Simulation summary

## MoO(C6H6)(a) → MoO(a) + C6H6(a) on the molybdenum (110) surface
rev-vdW-DF2 results
remark: the saddle has no imaginary mode on a rigid slab
r(Mo···C) of the scissile bond in the transition structure: 2.65 Å
q_Bader(ads) at the TS: -1.82 e
ZPE correction to the forward barrier: -0.02 eV

## gas-phase reaction Zr(NMe2)3(NiPr2) → ZrH(NMe2)3 + iPrN=CMe2
ωB97M(2)//PBE0-D3(BJ) results
remark: not checked against measurements
reaction enthalpy change, ΔH_rxn (298 K): 171.2 kJ mol⁻¹

## polar orthorhombic (Pca21) HfO2 with La on 6.25% of the cation sites and Ta on 6.25% of the cation sites, (001) film at +2% biaxial strain, one quasi-random Hf28La2Ta2O64 cell
r2SCAN+rVV10 results
average Born effective charge of La: 4.30 e
average Born effective charge of Hf: 5.22 e
average Born effective charge of Ta: 6.16 e
average Born effective charge of O: -2.61 e

## amorphous indium gallium oxide with an atomic In:Ga ratio of 3:1, O atom (bonded to 4 In; 2.62 Å from the defect) at an O vacancy holding two H (charge 0; as two H on metals; the missing O was bonded to 3 In; nearest metals In at 1.9 Å, In at 2.1 Å, In at 2.1 Å, In at 3.7 Å and In at 3.7 Å)
HSE06 on r2SCAN geometries results
remark: such values missed their lab check; a learned potential made the glass
electric quadrupole coupling constant C_Q of the O-17 nucleus: -2.83 MHz

## hydroxyl-covered monoclinic HfO2(-111) with OH densities of 2.3 nm⁻² (terminal) and 2.3 nm⁻² (bridging), surface Hf atom (bonded to 6 O, and to F of the adsorbate; 1.7 Å below the adsorbate-free surface's top heavy atom; Hf-O 1.96 to 2.56 Å, Hf-adsorbate F 2.33 Å) beside reacted NF3 (split into FN (on O) and 2 × F (on Hf)), coverage 0.76 per nm²
r2SCAN ΔSCF on r2SCAN+rVV10 geometries results
remark: its lab check passed, but had no case like this; its calibration, in a metal, may not carry over; other products may be lower; less sure for a transition metal in a compound
BE(Hf 4f7/2) relative to E_vac of the surface prior to adsorption (single-line experimental calibration): 21.85 eV

## amorphous InGaZnO4 (cooled at 270 K/ps), Zn atom (bonded to 4 O at 1.89 to 2.03 Å), defect-free, quenched sample 8
r2SCAN with semicore states results
remark: such values missed their lab check; a learned potential made the glass
C_Q (e²qQ/h) of ⁶⁷Zn: 19.0 MHz

## gaseous Ti(CH3N(CH3)NH)Cl3
ωB97X-D3(BJ) results
μ: 6.47 D

## amorphous In-Ga-Zn oxide (In:Ga:Zn = 1:2:1), In atom (bonded to 5 O; 3.91 Å from the defect) at an O vacancy holding one H (charge -1; as H on metal; the missing O was bonded to 1 In and 2 Ga; nearest metals In at 1.6 Å, Ga at 1.7 Å, Ga at 2.0 Å, Zn at 3.4 Å and In at 3.8 Å)
HSE06 on r2SCAN geometries results
remark: such values missed their lab check, which had only other elements; a learned potential made the glass; metals trap two of the electrons, and in HSE06 such forms are almost never as stable as charge +1
¹¹⁵In C_Q: -296 MHz

## β-Si3N4(0001) (6.0 NH2/nm², 6.0 NH/nm²), surface N atom (bonded to H and Si, and to B of the adsorbate; donating an H bond to N; level with the adsorbate-free surface's top heavy atom) beside the adsorbed product of the step N-H* + BCl3 → N-BCl2* + HCl, coverage 0.67 per nm²
r2SCAN ΔSCF on r2SCAN+rVV10 geometries results
remark: its lab check passed, but had no case like this; the product may have lower forms
BE(N 1s) relative to E_vac of the surface prior to adsorption (single-line experimental calibration): 401.97 eV
N 1s CLS relative to the substrate component: 1.55 eV
initial-state contribution to the N 1s core-level shift relative to the substrate peak: 1.07 eV
N 1s XPS shift due to final-state effects, measured from the substrate's own peak: 0.48 eV

## reaction 13/4 [AlCl3]2(g) + TiI4(g) + 13/2 H2(g) → Al3Ti(s) + 13/4 AlCl2I(g) + 1/4 AlI3(g) + 13 HCl(g)
rev-vdW-DF2 results
remark: this method missed its lab check, putting depositions too far uphill
reaction energy without zero-point or thermal corrections: 16.40 eV
Gibbs free energy of reaction at 200 °C and 1 bar partial pressure of each gas: 11.96 eV
Gibbs free energy of reaction at 300 °C and 1 bar partial pressure of each gas: 11.07 eV
Gibbs free energy of reaction at 400 °C and 1 bar partial pressure of each gas: 10.19 eV

## amorphous In-Ga-Zn oxide (In:Ga:Zn = 5:1:3), O atom (bonded to 1 In and 3 Zn; 3.41 Å from the defect) at an O vacancy holding two H (charge 0; as two H on metals; the missing O was bonded to 3 In and 1 Zn; nearest metals In at 2.0 Å, In at 2.5 Å, Zn at 2.5 Å, In at 2.7 Å and In at 2.8 Å)
HSE06 on r2SCAN geometries results
remark: such values missed their lab check; a learned potential made the glass; includes a lasting rearrangement of the glass
electric quadrupole coupling constant C_Q of the O-17 nucleus: 3.14 MHz

## clean Ru(0001) surface, reaction HfCl4 → HfCl3* + Cl* at a full inhibitor layer of thiophene (bound by thiophene → C4H4S*; 2.5 per nm²), less one molecule per cell,, 1.57 nm² cell, gas at 10 Pa
transition-state theory on rev-vdW-DF2//r2SCAN+rVV10 results
remark: not checked against measurements; an unconfirmed saddle; with estimated vibrations
common logarithm of the net per-site reaction rate in s⁻¹ at 150 °C, competition from other reactions ignored: 4.2
common logarithm of the net per-site reaction rate in s⁻¹ at 250 °C, competition from other reactions ignored: 4.1
common logarithm of the net per-site reaction rate in s⁻¹ at 350 °C, competition from other reactions ignored: 3.2

## gaseous PdCl⁺, triplet, cation of: palladium monochloride
ωB97X-D3(BJ) results
q_Hirshfeld(Pd): 0.89 e
q_Hirshfeld(Cl): 0.11 e
Hirshfeld spin on Pd: 1.19
Hirshfeld spin on Cl: 0.81

## gas-phase dissociation n-Si4H10 → Si2H5 + Si2H5, parent molecule: tetrasilane
CCSD(T)//ωB97X-D3(BJ) results
remark: not checked against measurements
bond strength (BDE, 0 K): 3.15 eV

## amorphous In-Ga-Zn oxide (In:Ga:Zn = 1:1:2), Zn atom (neighbours O at 1.97, 1.98, 2.01 and 2.01 Å; nearest metal Zn at 2.87 Å; 5.08 Å from the defect) at an O vacancy (charge +1; the missing O was bonded to 2 Ga and 1 Zn; nearest metals Ga at 1.9 Å, Zn at 2.6 Å, Ga at 2.9 Å, Zn at 3.1 Å and Zn at 3.2 Å)
LAK on r2SCAN geometries results
remark: a learned potential made the glass; this form is never the stable one in HSE06
s-orbital spin population in the atom's PAW sphere: 0.004 electrons
spin-up minus spin-down p occupancy of the atom's PAW sphere: 0.003 electrons
nd↑ − nd↓ in the atom's PAW sphere: 0.002 electrons

## low quartz (SiO2), Si-site Fe, charge -2, spin 2, about C2 symmetry, nucleus: Si with 4 O at 1.55 to 1.65 Å, 3.14 Å from the atom with the most spin, mean of 2 alike
PBEsol on HSE06 geometries results
integrated spin magnetization in the atom's Voronoi volume: 0.012 electrons

## 4H-SiC, Si-site Pt, 4H polytype, hexagonal (h) Si site, charge +2, no free-carrier scattering, 1e20 defects/cm³, averaged over directions
HSE06 (partly with r2SCAN force constants) + T-matrix and Boltzmann transport results
remark: the same calculation in r2SCAN missed its lab check on dopants that give free carriers; from a small supercell, whose images affect the defect strongly
lattice thermal conductivity at 300 K with defect scattering from the mass difference only: 143 W/(m·K)

## rutile TiO2 with 2 Sc for Ti and 2 F for O in 8 formula units, lowest arrangement found, stress-free, space group P1, the ideal rutile cell's axes a ≤ b, single domain at 0 K and fixed strain
r2SCAN+rVV10 with PBEsol's Born charges and ε∞ results
remark: this method missed its lab check; the cell is polar, so this may be a frozen ferroelectric's response; undoped rutile TiO2 comes out much too soft
lowest principal value of the static dielectric constant κ: 43.2
second-largest eigenvalue of the total (electronic + ionic) dielectric tensor: 71.4
ε_static (largest eigenvalue): 75.9

## C [No. 227], defect pair of a substitutional As impurity and a H interstitial defect, charge 0, C3v symmetry, local vibrational mode: the highest of 2, mainly a stretch of As-H
PBEsol at r2SCAN's lattice results
mode frequency (harmonic): 2683 cm⁻¹

## amorphous In-Zn oxide (In:Zn = 2:1), O atom (bonded to 1 In and 3 Zn; 2.49 Å from the defect) at an O vacancy (charge +2; the missing O was bonded to 1 In and 3 Zn; nearest metals Zn at 2.0 Å, Zn at 2.0 Å, Zn at 2.3 Å, In at 2.7 Å and In at 3.3 Å)
HSE06 on r2SCAN geometries results
remark: such values missed their lab check; a learned potential made the glass
electric quadrupole coupling constant C_Q of the O-17 nucleus: 2.56 MHz

## N_O in amorphous In-Ga-Zn-O (In:Ga:Zn = 2:1:3), at an O site originally bonded to Zn at 1.94 Å, Zn at 1.97 Å, In at 2.12 Å, In at 2.27 Å, Fermi level at the conduction band minimum, against ½N2 and ½O2
HISS results
remark: a learned potential made the glass; not checked against measurements, and a related check on crystals missed; one site in one model
charged-state formation energy (q = +1): 6.25 eV
charged-state formation energy (q = -1): 3.89 eV

## H-capped silicon (100)-(2×1) surface, one H on each atom of the dimers, reaction Si-H* + TiBr4 → Si-Br* + TiHBr3, 1.18 nm² cell
HSE06-D3(BJ)//r2SCAN+rVV10 results
remark: r2SCAN+rVV10 missed its lab check on barriers
energy barrier with respect to the adsorbed state: 0.94 eV
transition-state level, with the zero of energy at the separated reactants: 0.29 eV

## clean W(110) surface, reaction [C2H5O]* + HfCp(NMe2)3 → NMe2* + [C2H5O]Hf(C5H5)(NMe2)2 (HfCp(NMe2)3 = (cyclopentadienyl)tris(dimethylamido)hafnium) at a full inhibitor layer of ethanol (bound by EtOH → C2H5O* + ½ H2; 6.7 per nm²), less one molecule per cell,, 1.48 nm² cell
rev-vdW-DF2//r2SCAN+rVV10 results
remark: not checked against measurements; a structure isn't fully relaxed; from a constrained structure, not a true saddle; its electronic state is in doubt; the reference layer relaxed to a lower form
energy barrier with respect to the adsorbed state: 4.28 eV

## gaseous CoHF2, name: difluorohydridocobalt
r2SCAN-D4//ωB97X-D3(BJ) results
remark: not checked against measurements; not a one-electron transition, so may not be a spectrum's first strong band
anion vertical detachment energy: 3.40 eV

## reaction Co(acac)2(g) + 2 SiH4(g) → CoSi2(s) + CH3CHCHC(CH3)O(g) + CH3CCH(g) + HCHO(g) + CO(g) + 3 H2(g) + H2O(g), acac: acetylacetonate
optB88-vdW//rev-vdW-DF2 results
remark: this method missed its lab check, putting depositions too far uphill
reaction energy without zero-point or thermal corrections: 2.54 eV
Gibbs free energy of reaction at 200 °C and 1 bar partial pressure of each gas: -1.26 eV
Gibbs free energy of reaction at 300 °C and 1 bar partial pressure of each gas: -1.99 eV
Gibbs free energy of reaction at 400 °C and 1 bar partial pressure of each gas: -2.73 eV

## the gas-phase reaction MoCl5I → MoCl5 + I
PBE0-D3(BJ) results
BDE at 298 K: 2.8 kJ mol⁻¹
reaction entropy change at 298 K, 1 bar: 136 J/(mol K)

## non-crystalline SiOCN with 11 atom % H (represented by Si40O40N18C10H14), reaction Si-N + H2O → Si-OH + H-N of one molecule with one Si-N bond, at one 1.76 Å bond picked as typical, with the attacked Si bonded to 2 O and 2 N, and the leaving N to 3 Si at angles of 119° and 124° to the bond
r2SCAN+rVV10 results
remark: the glass is a bond-switching model; includes a lasting rearrangement of the glass
ZPE correction to the energy of the reactant complex (relative to the isolated molecule and pristine glass): 0.06 eV
change in zero-point energy from the isolated gas molecule and empty glass to the transition state: 0.00 eV
change in zero-point energy on reaction (from the free molecule and the empty glass): 0.14 eV

## free pair of neutral rhodium and gold atoms, lowest electronic state found, spin-unrestricted
scalar-relativistic r2SCAN results
⟨S**2⟩ at r = 1.5 Å: 2.04
⟨S**2⟩ at r = 1.6 Å: 2.02
⟨S**2⟩ at r = 1.8 Å: 2.02
⟨S**2⟩ at r = 2 Å: 2.01
⟨S**2⟩ at r = 2.2 Å: 2.01
⟨S**2⟩ at r = 2.4 Å: 2.01

## Al(N(CH3)2)Br* dissociation to AlBr* + N(CH3)2* on γ-TiAl(110) (Al-terminated)
RPBE//rev-vdW-DF2 results
energy barrier for the surface reaction from the adsorbed initial state: 0.85 eV

## SiGe (F-43m) with Sb on 1.56% of the Ge sites (3.7×10²⁰ cm⁻³), ordered alloy, periodic array of neutral dopants, at the undoped r2SCAN lattice, no spin-orbit coupling
DFT-r2SCAN results
remark: not checked against measurements
electron–dopant scattering potential (rms matrix element × cell volume) for states 0.57 Å⁻¹ apart and 0.04 eV from the band edge: 7 eV Å³

## ZrGa2 [Cmmm], r2SCAN structure, axes a < c < b
PBEsol + Boltzmann transport with a constant mean free path results
remark: the same calculation in r2SCAN missed its lab check
effective carrier density derived from the magnitude of the averaged Hall coefficient at 295 K: 1.58 ×10²² cm⁻³
μH/λ at 295 K (mean free path λ in nm): 2.16 cm² V⁻¹ s⁻¹

## Si0.5Ge0.5(100), with OH on each dimer's Si and H on its Ge, on alternate sides of the row, recoil ejection of H from the surface, kick along the outward normal to the H atom, which has 1 H-O bond to the surface and is outermost, 1.22 nm² cell at 0 K
DFT-r2SCAN results
H–O bond length to the surface before the recoil: 0.96 Å
QTAIM charge of the kicked H atom prior to the kick: 0.66 e
mean Bader charge ⟨q_O⟩ of its bonding partners before the recoil: -1.46 e